| formula | case | theory | remark | result |
|---|---|---|---|---|
| SiH3CH3* → SiH2CH3* + H* over Si-terminated Mo3Si(110) in the presence of 3.7 N(CH3)2 per nm² | 1.35 nm² cell | harmonic transition-state theory on rev-vdW-DF2 | this method missed its lab check on clean surfaces' barriers; the layer rearranges into a higher form than its reference, and a lower one may exist; the search may have missed a lower arrangement of the layer | log10 of the forward rate constant in s⁻¹ (200 °C) 9.2; log10 of the forward rate constant in s⁻¹ (300 °C) 10.0; log10 of the forward rate constant in s⁻¹ (400 °C) 10.5; log10 of the backward rate constant in s⁻¹ (300 °C, per site at unit coverages) 9.7; log10 of the reaction probability per collision from the gas (300 °C, if the layer doesn't block it) 0.0 |
| the reaction MoOCl4* → MoCl4* + O* on Mo(110) precovered with 14.3 Zn per nm² | 1.12 nm² cell | harmonic transition-state theory on optB88-vdW//rev-vdW-DF2 | the same calculation in rev-vdW-DF2 missed its lab check on clean surfaces' barriers; only an estimate, as no saddle converged; may be too fast, as any rise to the separated fragments isn't counted | log10 of the forward rate constant in s⁻¹ (200 °C) -3.9; log10 of the forward rate constant in s⁻¹ (300 °C) -1.0; log10 of the forward rate constant in s⁻¹ (400 °C) 1.1; log10 of the reaction probability per collision from the gas (300 °C) 0.0 |
| reaction Co(iPr-dad)2* → Co(iPr-dad)* + iPr-dad* on Co/Si-terminated CoSi(100) precovered with 2.6 CH3 per nm² | 1.56 nm² cell, iPr-dad: 1,4-diisopropyl-1,4-diazabutadiene | harmonic transition-state theory on r²SCAN+rVV10//rev-vdW-DF2 | the same calculation in rev-vdW-DF2 missed its lab check on clean surfaces' barriers; the energy of spin polarization is rev-vdW-DF2's; the program warned about an electronic state; no saddle, and the path may rise further; the slab's lower magnetic state isn't used; may be too fast, as any rise to the separated fragments isn't counted; may be off by tenths of an eV, from the treatment of spin | log10 of the forward rate constant in s⁻¹ (200 °C) -9.9; log10 of the forward rate constant in s⁻¹ (300 °C) -6.1; log10 of the forward rate constant in s⁻¹ (400 °C) -3.4 |
| elementary step Al(CH3CH(CH2)CH3)I* → AlI* + CH3CH(CH2)CH3* on Al-terminated D0_23 ZrAl3(110) | - | harmonic transition-state theory on RPBE//rev-vdW-DF2 | - | log10 of the forward rate constant in s⁻¹ (200 °C) 6.9; log10 of the forward rate constant in s⁻¹ (300 °C) 7.8; log10 of the forward rate constant in s⁻¹ (400 °C) 8.5; log10 of the backward rate constant in s⁻¹ (300 °C, per site at unit coverages) 10.5 |
| the reaction Ru(CH2CHCHCH2)(CO)3* → Ru(CH2CHCHCH)(CO)3* + H* on Ru(0001) precovered with 1.9 CH2CHCHCH2 per nm² | 1.59 nm² cell | harmonic transition-state theory on rev-vdW-DF2 | this method missed its lab check on clean surfaces' barriers; a ligand is bound by another atom than usual; may be too fast, as any rise to the separated fragments isn't counted | log10 of the forward rate constant in s⁻¹ (200 °C) 11.2; log10 of the forward rate constant in s⁻¹ (300 °C) 11.5; log10 of the forward rate constant in s⁻¹ (400 °C) 11.8 |
| reaction Hf(NH3)CpCl* → Hf(HCl)(NH2)(Cp)* on Hf/N-terminated HfN(100) | - | harmonic transition-state theory on r²SCAN+rVV10//rev-vdW-DF2 | the same calculation in rev-vdW-DF2 missed its lab check on barriers; only an estimate, as no saddle converged; a reactant or product has no intact minimum | log10 of the forward rate constant in s⁻¹ (200 °C) -4.1; log10 of the forward rate constant in s⁻¹ (300 °C) -0.8; log10 of the forward rate constant in s⁻¹ (400 °C) 1.5 |
| elementary step *CH3CH(CH3)NC(CH2)NCH(CH2)CH2 → *CH3C(CH3)NC(CH2)NCH(CH2)CH2 + *H on the Ni/Si-terminated (010) facet of NiSi in the cell setting with b < a < c | - | harmonic transition-state theory on RPBE//rev-vdW-DF2 | may include a sideways shift of the top layer, which this method favours | log10 of the forward rate constant in s⁻¹ (200 °C) 4.6; log10 of the forward rate constant in s⁻¹ (300 °C) 6.2; log10 of the forward rate constant in s⁻¹ (400 °C) 7.4 |
| SiCl-elimination step cyclo[C(CH3)(SiCl)CHCHCHCH]* → (MeCp)* + SiCl* on an Si-terminated HfSi(210) slab (cell axes ordered b < c < a) | - | harmonic transition-state theory on r²SCAN+rVV10//rev-vdW-DF2 | the same calculation in rev-vdW-DF2 missed its lab check on barriers; a lower path, on which other bonds change too, may exist | log10 of the forward rate constant in s⁻¹ (200 °C) 5.1; log10 of the forward rate constant in s⁻¹ (300 °C) 6.5; log10 of the forward rate constant in s⁻¹ (400 °C) 7.5; log10 of the backward rate constant in s⁻¹ (300 °C, per site at unit coverages) 4.2 |
| CH3CH(CH3)OH* → CH3C(CH3)OH* + H* on EtCp-precovered Ir(111) (1.9 EtCp/nm²) | 1.61 nm² cell | harmonic transition-state theory on r²SCAN+rVV10//rev-vdW-DF2 | the same calculation in rev-vdW-DF2 missed its lab check on clean surfaces' barriers; may be too fast, as any rise to the separated fragments isn't counted | log10 of the forward rate constant in s⁻¹ (200 °C) 5.5; log10 of the forward rate constant in s⁻¹ (300 °C) 6.8; log10 of the forward rate constant in s⁻¹ (400 °C) 7.7 |
| reaction Rh(Me-amd)(CO)2* → Rh(CO)2* + Me-amd* on Rh(111) precovered with 23.5 B per nm² | 1.57 nm² cell, Me-amd: N,N'-dimethylacetamidinate | harmonic transition-state theory on RPBE//rev-vdW-DF2 | the surface itself rearranges; an adsorbed state may be short-lived; the layer has a lower arrangement that the search missed; the search may have missed a lower arrangement of the layer; DFT didn't follow the whole path; may be too fast, as any rise to the separated fragments isn't counted | log10 of the forward rate constant in s⁻¹ (200 °C) 13.0; log10 of the forward rate constant in s⁻¹ (300 °C) 13.1; log10 of the forward rate constant in s⁻¹ (400 °C) 13.1 |
| elementary step CH2C(C)O* → CHC(C)O* + H* at the Al/Ru-terminated (110) surface of RuAl | - | harmonic transition-state theory on rev-vdW-DF2 | this method missed its lab check on barriers | log10 of the forward rate constant in s⁻¹ (200 °C) 2.3; log10 of the forward rate constant in s⁻¹ (300 °C) 4.1; log10 of the forward rate constant in s⁻¹ (400 °C) 5.5; log10 of the backward rate constant in s⁻¹ (300 °C, per site at unit coverages) 5.8 |
| the reaction AlF* + H* → Al* + HF* on Al-terminated Ni2Al3(10-11) | - | harmonic transition-state theory on r²SCAN+rVV10//rev-vdW-DF2 | the same calculation in rev-vdW-DF2 missed its lab check on barriers; a lower path, on which other bonds change too, may exist | log10 of the forward rate constant in s⁻¹ (200 °C, per site at unit coverages) -16.9; log10 of the forward rate constant in s⁻¹ (300 °C, per site at unit coverages) -11.7; log10 of the forward rate constant in s⁻¹ (400 °C, per site at unit coverages) -8.1; log10 of the backward rate constant in s⁻¹ (300 °C, per site at unit coverages) 5.9 |
| MoSi2(110) surface step CH3Br(a) → CH3(a) + Br(a) (tetragonal phase, Mo/Si-terminated) | - | harmonic transition-state theory on r²SCAN+rVV10//rev-vdW-DF2 | the same calculation in rev-vdW-DF2 missed its lab check on barriers | log10 of the forward rate constant in s⁻¹ (200 °C) 4.0; log10 of the forward rate constant in s⁻¹ (300 °C) 5.6; log10 of the forward rate constant in s⁻¹ (400 °C) 6.7; log10 of the backward rate constant in s⁻¹ (300 °C, per site at unit coverages) -4.4; log10 of the reaction probability per collision from the gas (300 °C) -2.4 |
| CH3N(CH3)CH2C(CH3)O(ads) → CH3CCH2N(CH3)CH3(ads) + O(ads) on Al-terminated NiAl(100) | - | harmonic transition-state theory on rev-vdW-DF2 | this method missed its lab check on barriers | log10 of the forward rate constant in s⁻¹ (200 °C) 5.7; log10 of the forward rate constant in s⁻¹ (300 °C) 7.1; log10 of the forward rate constant in s⁻¹ (400 °C) 8.0; log10 of the backward rate constant in s⁻¹ (300 °C, per site at unit coverages) -2.7; log10 of the reaction probability per collision from the gas (300 °C) 0.0 |
| elementary step CH2CHCCH* → CH2CHCC* + H* at the Si/Ti-terminated (0001) surface of Ti5Si3 | - | harmonic transition-state theory on RPBE//rev-vdW-DF2 | the program warned about an electronic state | log10 of the forward rate constant in s⁻¹ (200 °C) -1.5; log10 of the forward rate constant in s⁻¹ (300 °C) 1.1; log10 of the forward rate constant in s⁻¹ (400 °C) 2.9; log10 of the backward rate constant in s⁻¹ (300 °C, per site at unit coverages) -2.3; log10 of the reaction probability per collision from the gas (300 °C) 0.0 |
| reaction Si2Cl6* → 2 SiCl3* on Ni-terminated δ-Ni2Si(100) (axes b < a < c) precovered with 1.9 PF3 per nm² | 1.05 nm² cell | harmonic transition-state theory on RPBE//rev-vdW-DF2 | close to its periodic image, so may depend on the cell's size; only an estimate, as no saddle converged; the reactant is unbound in this method, so this means little | log10 of the forward rate constant in s⁻¹ (200 °C) -1.5; log10 of the forward rate constant in s⁻¹ (300 °C) 1.0; log10 of the forward rate constant in s⁻¹ (400 °C) 2.7 |
| the reaction Al(acac)I* → Al(acac)* + I* on Al/Cu-terminated θ-CuAl2(101) | acac: acetylacetonate | harmonic transition-state theory on rev-vdW-DF2 | this method missed its lab check on barriers | log10 of the forward rate constant in s⁻¹ (200 °C) 9.9; log10 of the forward rate constant in s⁻¹ (300 °C) 10.8; log10 of the forward rate constant in s⁻¹ (400 °C) 11.4; log10 of the backward rate constant in s⁻¹ (300 °C, per site at unit coverages) 12.9 |
| reaction Ti(CH3)2Cp2* → Ti(CH2)(CH3)Cp2* + H* on Si/Ti-terminated C54-TiSi2(131) (axes a < b < c) | - | harmonic transition-state theory on RPBE//rev-vdW-DF2 | the barrier may be too low, as DFT didn't follow the whole path | log10 of the forward rate constant in s⁻¹ (200 °C) 1.7; log10 of the forward rate constant in s⁻¹ (300 °C) 3.3; log10 of the forward rate constant in s⁻¹ (400 °C) 4.5; log10 of the reaction probability per collision from the gas (300 °C) -11.1 |
| surface reaction MoNF5(ads) + H(ads) → MoNF4(ads) + HF(ads) on Mo/N-terminated β-Mo2N(001) | - | harmonic transition-state theory on rev-vdW-DF2 | this method missed its lab check on barriers; the program warned about an electronic state; the path's real top is probably higher; only an estimate, as no saddle converged | log10 of the forward rate constant in s⁻¹ (200 °C, per site at unit coverages) -1.5; log10 of the forward rate constant in s⁻¹ (300 °C, per site at unit coverages) 1.0; log10 of the forward rate constant in s⁻¹ (400 °C, per site at unit coverages) 2.8; log10 of the backward rate constant in s⁻¹ (300 °C, per site at unit coverages) 1.2 |
| scission of surface-bound CH2N(CH)CH2 into surface-bound CH2NCH2 and CH on Pt(111) | - | harmonic transition-state theory on r²SCAN+rVV10//rev-vdW-DF2 | the same calculation in rev-vdW-DF2 missed its lab check on barriers | log10 of the forward rate constant in s⁻¹ (200 °C) 6.3; log10 of the forward rate constant in s⁻¹ (300 °C) 7.6; log10 of the forward rate constant in s⁻¹ (400 °C) 8.5; log10 of the backward rate constant in s⁻¹ (300 °C, per site at unit coverages) -1.0 |
| reaction SiClN(C(CH3)(NCH3))(CH3)* → Me-amd* + SiCl* on Sc/Si-terminated ScSi(010) (axes c < a < b) | Me-amd: N,N'-dimethylacetamidinate | harmonic transition-state theory on RPBE//rev-vdW-DF2 | the barrier may be far too high, as the path may not begin at the reactant's lowest pose | log10 of the forward rate constant in s⁻¹ (200 °C) 10.3; log10 of the forward rate constant in s⁻¹ (300 °C) 10.8; log10 of the forward rate constant in s⁻¹ (400 °C) 11.2 |
| CH3CH(CH3)N* → CH3C(CH3)N* + H* on Al/Cu-terminated η2-CuAl(001) (axes b < c < a) | - | harmonic transition-state theory on rev-vdW-DF2 | this method missed its lab check on barriers | log10 of the forward rate constant in s⁻¹ (200 °C) 12.8; log10 of the forward rate constant in s⁻¹ (300 °C) 12.7; log10 of the forward rate constant in s⁻¹ (400 °C) 12.7; log10 of the backward rate constant in s⁻¹ (300 °C, per site at unit coverages) 8.6 |
| the reaction SiH3CH3* → SiH2CH3* + H* on Si-terminated IrSi(011) (axes b < a < c) precovered with 7.6 Si per nm² | 1.57 nm² cell | harmonic transition-state theory on r²SCAN+rVV10//rev-vdW-DF2 | the same calculation in rev-vdW-DF2 missed its lab check on clean surfaces' barriers | log10 of the forward rate constant in s⁻¹ (200 °C) 9.9; log10 of the forward rate constant in s⁻¹ (300 °C) 10.1; log10 of the forward rate constant in s⁻¹ (400 °C) 10.3; log10 of the backward rate constant in s⁻¹ (300 °C, per site at unit coverages) 1.0; log10 of the reaction probability per collision from the gas (300 °C) -1.5 |
| the reaction SiI2OC(CH3)(CHC(CH3)(O))* → SiIOC(CH3)(CHC(CH3)(O))* + I* on Co/Si-terminated CoSi2(110) | - | harmonic transition-state theory on r²SCAN+rVV10//rev-vdW-DF2 | the same calculation in rev-vdW-DF2 missed its lab check on barriers | log10 of the forward rate constant in s⁻¹ (200 °C) 11.6; log10 of the forward rate constant in s⁻¹ (300 °C) 11.8; log10 of the forward rate constant in s⁻¹ (400 °C) 11.9; log10 of the backward rate constant in s⁻¹ (300 °C, per site at unit coverages) 7.7 |